Compound; Space group; Method; Result
CsLi2I3; Cmcm; r²SCAN+rVV10; "mean Bader effective charge Q_B of Cs 0.85 e; mean Bader effective charge Q_B of Li 0.88 e; mean Bader effective charge Q_B of I -0.87 e"
CaYbZn4; Imm2; r2SCAN meta-GGA; "mean Bader effective charge Q_B of Ca 1.35 e; mean Bader effective charge Q_B of Yb 1.33 e; mean Bader effective charge Q_B of Zn -0.67 e"
Ag5Br2F5; P-1; r2SCAN meta-GGA; "mean Bader effective charge Q_B of Ag 0.84 e; mean Bader effective charge Q_B of Br -0.33 e; mean Bader effective charge Q_B of F -0.71 e"
Ag4Au4Te; I4/mmm; r2SCAN meta-GGA; "mean Bader effective charge Q_B of Ag 0.20 e; mean Bader effective charge Q_B of Au -0.20 e; mean Bader effective charge Q_B of Te -0.01 e"
Rh3In2Ga; Cmmm; r2SCAN meta-GGA; "mean Bader effective charge Q_B of Rh -0.67 e; mean Bader effective charge Q_B of In 0.69 e; mean Bader effective charge Q_B of Ga 0.62 e"
RhPtCu6; P4/mmm; r2SCAN meta-GGA; "mean Bader effective charge Q_B of Rh -0.37 e; mean Bader effective charge Q_B of Pt -0.69 e; mean Bader effective charge Q_B of Cu 0.18 e"
La2NiPt; Amm2; r2SCAN meta-GGA; "mean Bader effective charge Q_B of La 1.34 e; mean Bader effective charge Q_B of Ni -1.03 e; mean Bader effective charge Q_B of Pt -1.64 e"
Sn3Sb; C222; r²SCAN+rVV10; "mean Bader effective charge Q_B of Sn 0.07 e; mean Bader effective charge Q_B of Sb -0.22 e"
C16H12FNO3; P-1; r²SCAN+rVV10; "mean Bader effective charge Q_B of C 0.23 e; mean Bader effective charge Q_B of H 0.16 e; mean Bader effective charge Q_B of O -1.20 e; mean Bader effective charge Q_B of N -1.37 e; mean Bader effective charge Q_B of F -0.69 e"
SrNi2Al5; Immm; r2SCAN meta-GGA; "mean Bader effective charge Q_B of Sr 1.33 e; mean Bader effective charge Q_B of Ni -3.54 e; mean Bader effective charge Q_B of Al 1.15 e"
CrRuIr2; P4/mmm; r2SCAN meta-GGA; "mean Bader effective charge Q_B of Cr 1.06 e; mean Bader effective charge Q_B of Ru 0.06 e; mean Bader effective charge Q_B of Ir -0.56 e"
C15H15NO4S; P-1; r²SCAN+rVV10; "mean Bader effective charge Q_B of C 0.13 e; mean Bader effective charge Q_B of H 0.10 e; mean Bader effective charge Q_B of O -1.31 e; mean Bader effective charge Q_B of N -1.32 e; mean Bader effective charge Q_B of S 3.19 e"
Zr3VFe4; P4/mmm; r2SCAN meta-GGA; "mean Bader effective charge Q_B of Zr 1.21 e; mean Bader effective charge Q_B of V 0.74 e; mean Bader effective charge Q_B of Fe -1.10 e"
C11H12CuMoN2O9P2; P-1; r²SCAN+rVV10; "mean Bader effective charge Q_B of N -1.32 e; mean Bader effective charge Q_B of H 0.20 e; mean Bader effective charge Q_B of Cu 1.23 e; mean Bader effective charge Q_B of Mo 2.83 e; mean Bader effective charge Q_B of C 0.06 e; mean Bader effective charge Q_B of P 3.67 e"
YAl7N8; Cm; r2SCAN meta-GGA; "mean Bader effective charge Q_B of Y 1.94 e; mean Bader effective charge Q_B of Al 2.47 e; mean Bader effective charge Q_B of N -2.41 e"
CaCo2Ga2; P4/nmm; r2SCAN meta-GGA; "mean Bader effective charge Q_B of Ca 1.39 e; mean Bader effective charge Q_B of Co -0.48 e; mean Bader effective charge Q_B of Ga -0.22 e"
C4H4MnN8O2; P2_1/c; r²SCAN+rVV10; "mean Bader effective charge Q_B of Mn 1.60 e; mean Bader effective charge Q_B of C 0.50 e; mean Bader effective charge Q_B of O -0.67 e; mean Bader effective charge Q_B of N -0.38 e; mean Bader effective charge Q_B of H 0.19 e"
C6H10O3N2·H2O; P1; r²SCAN+rVV10; "mean Bader effective charge Q_B of C 0.72 e; mean Bader effective charge Q_B of H 0.27 e; mean Bader effective charge Q_B of O -1.25 e; mean Bader effective charge Q_B of N -1.32 e"
C8H20I4N2Pb; P21/c; r²SCAN+rVV10; "mean Bader effective charge Q_B of N -1.12 e; mean Bader effective charge Q_B of H 0.15 e; mean Bader effective charge Q_B of Pb 1.00 e; mean Bader effective charge Q_B of C 0.09 e; mean Bader effective charge Q_B of I -0.61 e"
Mg8InSn4; Pm-3m; r2SCAN meta-GGA; "mean Bader effective charge Q_B of Mg 1.49 e; mean Bader effective charge Q_B of In -1.04 e; mean Bader effective charge Q_B of Sn -2.71 e"
BaRhIrGe2; I-4m2; r2SCAN meta-GGA; "mean Bader effective charge Q_B of Ba 1.32 e; mean Bader effective charge Q_B of Rh -0.48 e; mean Bader effective charge Q_B of Ir -0.85 e; mean Bader effective charge Q_B of Ge 0.00 e"
Ru2Zn2Ge; P4/mbm; r2SCAN meta-GGA; "mean Bader effective charge Q_B of Ru -0.46 e; mean Bader effective charge Q_B of Zn 0.35 e; mean Bader effective charge Q_B of Ge 0.23 e"
La3ScTe4; Cmmm; r²SCAN+rVV10; "mean Bader effective charge Q_B of La 1.47 e; mean Bader effective charge Q_B of Sc 1.54 e; mean Bader effective charge Q_B of Te -1.49 e"
Ho3Pd2Ga9; Immm; r2SCAN meta-GGA; "mean Bader effective charge Q_B of Ho 1.53 e; mean Bader effective charge Q_B of Pd -0.83 e; mean Bader effective charge Q_B of Ga -0.32 e"
Ag3Au2Ga; Pmm2; r2SCAN meta-GGA; "mean Bader effective charge Q_B of Ag 0.10 e; mean Bader effective charge Q_B of Au -0.34 e; mean Bader effective charge Q_B of Ga 0.39 e"
Li3PuSb2; P-3m1; r2SCAN meta-GGA; "mean Bader effective charge Q_B of Li 0.86 e; mean Bader effective charge Q_B of Pu 1.45 e; mean Bader effective charge Q_B of Sb -2.01 e"
Ca6Ge2O; Fm-3m; r2SCAN meta-GGA; "mean Bader effective charge Q_B of Ca 1.28 e; mean Bader effective charge Q_B of Ge -2.57 e; mean Bader effective charge Q_B of O -1.55 e"
RhRuF6; P312; r2SCAN meta-GGA; "mean Bader effective charge Q_B of Rh 1.66 e; mean Bader effective charge Q_B of Ru 1.90 e; mean Bader effective charge Q_B of F -0.59 e"
BeSeO3·H2O; P2_12_12_1; r2SCAN meta-GGA; "mean Bader effective charge Q_B of Be 1.77 e; mean Bader effective charge Q_B of H 0.66 e; mean Bader effective charge Q_B of Se 2.14 e; mean Bader effective charge Q_B of O -1.31 e"
Ca3Ir8B6; Fmmm; r2SCAN meta-GGA; "mean Bader effective charge Q_B of Ca 1.43 e; mean Bader effective charge Q_B of Ir -0.60 e; mean Bader effective charge Q_B of B 0.08 e"
Ca3Zn6Ge5; Pmmn; r2SCAN meta-GGA; "mean Bader effective charge Q_B of Ca 1.39 e; mean Bader effective charge Q_B of Zn 0.04 e; mean Bader effective charge Q_B of Ge -0.88 e"
Y4RhZn3; P4/mmm; r2SCAN meta-GGA; "mean Bader effective charge Q_B of Y 1.52 e; mean Bader effective charge Q_B of Rh -1.88 e; mean Bader effective charge Q_B of Zn -1.40 e"